First-principles data

formula & space group & case & method & remark & result \\
\hline
Hf2FePtSb2 & I-42d & - & DFT (r2SCAN) & - & Voigt–Reuss–Hill shear modulus 75.77 GPa; Young's modulus (Voigt–Reuss–Hill average) 195.0 GPa; C$_{11}$ 253.9 GPa; C$_{12}$ 105.6 GPa; C$_{13}$ 98.23 GPa; C$_{33}$ 260.6 GPa \\
sulphotsumoite (Bi$_3$Te$_2$S) & - & vanadium substitutional on Bi (next to 3 S), site fraction 1/18 & DFT (r2SCAN) & doubtful: the moment doesn't fit the electron count, so bands are partly filled on this k-mesh & total magnetic moment per cell 2.222 μ_B; largest atomic spin magnetic moment 1.998 μ_B \\
Cd$_3$S$_2$Te(1 0 0) & Imm2 & 8.5 Å thick & EV93 & - & ionisation energy 5.43 eV \\
tantalum disilicide (TaSi$_2$) & P3$_1$12 & - & r²SCAN+SOC & - & average DOS within approximately ±0.4 eV of the Fermi level 0.282 states/eV per atom \\
Au$_4$Ag & I4/m & Zn substitutional on Ag, x_Zn = 25% & DFT (PBEsol) & - & average DOS within approximately ±0.4 eV of the Fermi level 0.292 states/eV per atom \\
Sn4S5 & I4/m & - & PET-OMAD-S (machine-learned potential) & without LO-TO splitting & highest Γ-point phonon frequency 212 cm^-1 \\
Sr$_2$AsI(11$\bar{2}$0) & R$\bar{3}$m & 9.1 Å thick & DFT (PBEsol) & - & ionisation energy 3.52 eV \\
CaMgS$_2$(0 0 1) & Cmcm & 8.2 Å thick & rSCAN & doubtful: it includes the strain energy of another functional's geometry & γ$_{surf}$ 0.37 J/m^2 \\
dinickel germanide (Ni$_2$Ge) & P6$_3$/mmc & - & rev-vdW-DF2 & - & average DOS within approximately ±0.4 eV of the Fermi level 0.574 states/eV per atom \\
K2MnCl4Br2 & I4/mmm & (101) surface, 5.7 Å film & DFT (r2SCAN) & - & largest atomic spin magnetic moment 3.075 μ_B \\
Hf$_5$Ru$_6$Sn(0 0 1) & Immm & 20.4 Å thick & DFT (r2SCAN) & - & average DOS within approximately ±0.2 eV of the Fermi level 0.343 states/eV per atom \\
Y$_4$AsTe$_3$(1 0 0) & I4/mmm & 15.0 Å thick & DFT (r2SCAN) & - & electron work function 2.90 eV \\
Ba$_3$Au$_2$Zn$_2$P$_4$ & P$\bar{3}$m1 & Hg substitutional on Zn, site fraction 1/8 & r²SCAN+rVV10 & - & ΔE$_{sub}$ 0.64 eV \\
RhBO$_3$ & R$\bar{3}$c & Pb substitutional on Rh, site fraction 1/8 & PET-OMat-S (machine-learned potential) & - & ΔE$_{sub}$ 0.38 eV \\
MoAl & - & thin (100)-oriented layer, thickness t ≈ 8 Å & DFT (PBEsol) & - & cell length a 3.199 Å; lattice parameter b 5.879 Å; average nearest-neighbor distance ⟨d$_{NN}$⟩ 2.606 Å; vertical height h between the lowest and highest atoms 6.542 Å \\
AuSn$_5$P$_4$(0 0 1) & I4/mmm & 13.8 Å thick & r²SCAN+SOC & doubtful: it includes the strain energy of another functional's geometry & γ$_{surf}$ 0.42 J/m^2 \\